Calculated properties

| Formula | Symmetry | Case | Functional | Result |
|---|---|---|---|---|
| Mg3Pb4S7 | R-3m | - | DFT-HSE06 | computed minimum direct band gap 1.359 eV |
| C5H14ClN3 | P21/c | at 2 GPa | DFT-r2SCAN | computed minimum direct band gap 4.913 eV |
| MgScAlTe4 | I-4 | -1% uniaxial strain along [110] | DFT-HSE06 | computed minimum direct band gap 2.449 eV; mh* (harmonic average over directions) 0.907 mₑ; E(ε) − E(0) 0.402 meV per atom; stress along the uniaxial loading direction (positive for tension) -0.367 GPa |
| SnSeTe | I212121 | - | GW (G₀W₀@PBEsol) | computed minimum direct band gap 2.050 eV |
| ScLuAl2O6 | P-3m1 | - | DFT-PBEsol | computed minimum direct band gap 4.074 eV |
| CsInBiH | P3m1 | - | DFT-HSE06 | computed minimum direct band gap 0.480 eV |
| ZrSi5N8 | F-43m | on the lattice of GeSi5N8 | HSEsol | computed minimum direct band gap 5.105 eV |
| In3AlSb2As2 | P3m1 | - | PBE0 | computed minimum direct band gap 0.757 eV |